According to r2SCAN+U, alpha-ferrous sulfate has a mean spins with what they induce (Fe) of 4 μB.
According to r2SCAN+U, monoclinic CsRb$_2$NpCl$_6$ (cesium rubidium neptunium chloride) (P2$_1$/c) has a magnetisation of 0.13 T.
At the r2SCAN level, RbCoUS3 (Cmcm) shows a nearest neighbours (Co–S) of 2.27 Å, a nearest neighbours (U–S) of 2.71 Å and a nearest neighbours (Rb–S) of 3.34 Å.
At the r2SCAN + spin-orbit coupling level, triclinic C$_{22}$H$_{22}$N$_2$O$_6$ (P-1) shows a valence spin splitting of 0.00 meV, a valence spin splitting coefficient α of 0.00 eV Å, a conduction spin splitting of 0.00 meV and a conduction spin splitting coefficient α of 0.00 eV Å.